DFT results

Calculations on Ti8AlBi2 [C2/m] with r²SCAN yield a maximum spin moment within an atomic sphere of 0.82 Bohr magnetons.
Calculations on Y3PdIn3Ge2 [P-62m] with r²SCAN yield an Y 4d orbital occupancy per atom of 2.1, an occupied Y 4d band center relative to the Fermi level of -2.57 eV, a Pd 4d orbital occupancy per atom of 9.3, an occupied Pd 4d band center relative to the Fermi level of -3.79 eV, an In 5s orbital occupancy per atom of 1.0 and an occupied In 5s band center relative to the Fermi level of -6.41 eV.
Calculations on NaEuCl4 [P2/c] with r2SCAN+rVV10 yield an a-axis hole effective mass of 1.3 m_e, an effective mass of holes in the c direction of 6.1 m_e and a b-axis hole mass m_h,b of 13 m_e.
Calculations on Ni2RhPd [Pmmm] with r²SCAN yield a Ni atomic magnetic moment μ(Ni) of 0.99 Bohr magnetons, a Rh atomic magnetic moment μ(Rh) of 0.97 Bohr magnetons and a Pd atomic magnetic moment μ(Pd) of 0.31 Bohr magnetons.
Calculations on LaAu2Sb [Pmmn] with r²SCAN yield an absolute value of the nuclear quadrupole coupling constant of antimony of 171 MHz and a maximum antimony nuclear quadrupole resonance (NQR) frequency of 50.0 MHz.
With r²SCAN, we obtain for SrSn(AsO4)2 [C2/m] a b-axis hole mass m_h,b of 1.5 m_e, a hole effective mass m_h* at 16° to the [10−1] axis of 2.0 m_e and a hole effective mass m_h* at 12° to the [101] axis of 17 m_e.
Calculations on Sb(SO4)2 [P-3m1] with r2SCAN+rVV10 yield a reflectivity at 450 nm of 4 %, a reflectivity at 550 nm of 19 %, a reflectivity at 633 nm of 13 % and a reflectivity at 650 nm of 12 %.
Calculations on Ba2Zn4SnSi3 [P4mm] with r²SCAN yield a shear modulus of elasticity of 40.8 GPa, an elastic modulus (E) of 100 GPa, a Poisson's ratio of 0.23, a crystal density of 5.64 g/cc, a bulk modulus of elasticity of 60.8 GPa and an A_U of 0.10.